With r2SCAN meta-GGA, we obtain for CoPtPdCu in F-43m a density of 13.05 g/cm³, a mean distance to the nearest neighbour of 2.597 Å, a lattice constant a of 5.997 Å and a mean distance from the Co site to its 8 nearest neighbours of 2.597 Å. Calculations on Pb5Se6 in C2/m with r2SCAN meta-GGA yield a density of 7.564 g/cm³, a mean distance to the nearest neighbour of 2.966 Å, a lattice constant a of 7.394 Å, a lattice constant b of 12.79 Å, a lattice constant c of 7.424 Å and a β of the conventional cell of 109.2 °. Calculations on CsGeO6Cl in P312 with r2SCAN meta-GGA (remark: doubtful: two programs disagree under PBEsol) yield a density of 4.211 g/cm³ and a mean distance from the Cl site to its 6 nearest neighbours of 1.691 Å. With r2SCAN meta-GGA, we obtain for Pb3HgS4 in P-43m a density of 5.928 g/cm³, a mean distance to the nearest neighbour of 2.696 Å, a lattice constant a of 6.433 Å and a mean distance from the Pb site to its 4 nearest neighbours of 2.852 Å. With r2SCAN meta-GGA, we obtain for Ba2SrRuSe6 in I4/m a density of 5.358 g/cm³, a mean distance to the nearest neighbour of 2.747 Å, a lattice constant a of 6.965 Å, a lattice constant c of 11.98 Å and a mean distance from the Se site to its first shell of neighbours of 2.577 Å. With r2SCAN meta-GGA, we obtain for TiMoAuAl5 in Pmm2 a density of 6.403 g/cm³, a mean distance to the nearest neighbour of 2.670 Å, a lattice constant a of 3.696 Å, a lattice constant b of 3.845 Å, a lattice constant c of 8.682 Å and a mean distance from the Ti site to its 12 nearest neighbours of 2.817 Å. With DFT (PBEsol), we obtain for Hf2Mn4Al3 in P-3m1 a density of 8.771 g/cm³, a mean distance to the nearest neighbour of 2.473 Å, a lattice constant a of 4.269 Å, a lattice constant c of 7.890 Å and a mean distance from the Hf site to its 14 nearest neighbours of 2.802 Å. Calculations on K3MoSe4 in I-43m with r2SCAN meta-GGA yield a density of 3.456 g/cm³, a mean distance to the nearest neighbour of 2.708 Å, a lattice constant a of 7.981 Å and a mean distance from the Se site to its first shell of neighbours of 2.377 Å. With r2SCAN meta-GGA, we obtain for InGaNAs in Cm a density of 6.037 g/cm³, a mean distance to the nearest neighbour of 2.166 Å, a lattice constant a of 12.37 Å, a lattice constant b of 3.750 Å, a lattice constant c of 6.585 Å and a β of the conventional cell of 99.98 °. Calculations on MgRuPtIn in P4/mmm with r2SCAN meta-GGA yield a density of 11.16 g/cm³, a mean distance to the nearest neighbour of 2.745 Å, a lattice constant a of 4.547 Å, a lattice constant c of 12.53 Å and a mean distance from the Ru site to its 8 nearest neighbours of 2.740 Å. With DFT (PBEsol), we obtain for Sr2ZnO3 in P-3m1 a density of 5.632 g/cm³, a mean distance to the nearest neighbour of 2.387 Å, a lattice constant a of 3.459 Å, a lattice constant c of 8.213 Å and a mean distance from the Sr site to its 6 nearest neighbours of 2.500 Å. With r2SCAN meta-GGA, we obtain for Pd2AuTl in Pm-3m a density of 14.62 g/cm³, a mean distance to the nearest neighbour of 2.817 Å and a lattice constant a of 6.534 Å. Calculations on SnPt3Te8 in C2/m with r2SCAN+D3(BJ) yield a density of 9.074 g/cm³, a mean distance to the nearest neighbour of 2.728 Å, a lattice constant a of 10.92 Å, a lattice constant b of 8.171 Å, a lattice constant c of 7.073 Å and a β of the conventional cell of 90.36 °. Calculations on Cu3PTe4 in I-42m with r2SCAN meta-GGA yield a density of 5.939 g/cm³, a mean distance to the nearest neighbour of 2.541 Å, a lattice constant a of 5.927 Å, a lattice constant c of 11.65 Å and a mean distance from the P site to its 4 nearest neighbours of 2.567 Å. Calculations on Be3PbS4 in P-43m with DFT (PBEsol) yield a density of 4.056 g/cm³, a mean distance to the nearest neighbour of 2.255 Å, a lattice constant a of 5.294 Å and a mean distance from the Pb site to its 4 nearest neighbours of 2.656 Å. Calculations on CrWNi10 in Cm with DFT (PBEsol) yield a density of 10.49 g/cm³, a mean distance to the nearest neighbour of 2.447 Å, a lattice constant a of 4.983 Å, a lattice constant b of 8.091 Å, a lattice constant c of 6.577 Å and a β of the conventional cell of 100.9 °. Calculations on TiTaMoCo in Imm2 with r2SCAN meta-GGA yield a density of 10.40 g/cm³, a mean distance to the nearest neighbour of 2.669 Å, a lattice constant a of 3.158 Å, a lattice constant b of 4.337 Å, a lattice constant c of 8.948 Å and a mean distance from the Ta site to its 14 nearest neighbours of 2.893 Å. With DFT (PBEsol), we obtain for Sb5Ga2P6As in R3m a density of 4.306 g/cm³, a mean distance to the nearest neighbour of 2.509 Å, a lattice constant a of 3.787 Å, a lattice constant c of 94.00 Å and a mean distance from the Sb site to its 4 nearest neighbours of 2.846 Å. With r2SCAN meta-GGA, we obtain for Cu2HgSiS2Te2 in Fmm2 a density of 5.932 g/cm³, a mean distance to the nearest neighbour of 2.362 Å, a lattice constant a of 8.306 Å, a lattice constant b of 8.338 Å, a lattice constant c of 10.91 Å and a mean distance from the Si site to its 4 nearest neighbours of 2.335 Å. Calculations on VOH3 in Aem2 with rev-vdW-DF2 yield a density of 2.114 g/cm³, a mean distance to the nearest neighbour of 1.389 Å, a lattice constant a of 4.875 Å, a lattice constant b of 8.404 Å, a lattice constant c of 5.365 Å and a mean distance from the H site to its first shell of neighbours of 1.136 Å. With r2SCAN meta-GGA, we obtain for TiAuNiGa in F-43m a density of 10.62 g/cm³, a mean distance to the nearest neighbour of 2.667 Å, a lattice constant a of 6.158 Å and a mean distance from the Au site to its 8 nearest neighbours of 2.667 Å. With r2SCAN+D3(BJ), we obtain for Nb2Re2S5Te3 in P3m1 a density of 7.375 g/cm³, a mean distance to the nearest neighbour of 2.533 Å, a lattice constant a of 3.379 Å, a lattice constant c of 25.08 Å and a mean distance from the Nb site to its 6 nearest neighbours of 2.480 Å. With r2SCAN meta-GGA, we obtain for BaPbBi2 in Cmcm a density of 8.604 g/cm³, a mean distance to the nearest neighbour of 3.294 Å, a lattice constant a of 5.001 Å, a lattice constant b of 12.86 Å, a lattice constant c of 9.153 Å and a mean distance from the Pb site to its 9 nearest neighbours of 3.510 Å. With r2SCAN+rVV10, we obtain for NbSTe in Cm a density of 5.867 g/cm³, a mean distance to the nearest neighbour of 2.571 Å, a lattice constant a of 27.29 Å, a lattice constant b of 3.507 Å, a lattice constant c of 6.076 Å and a β of the conventional cell of 100.5 °.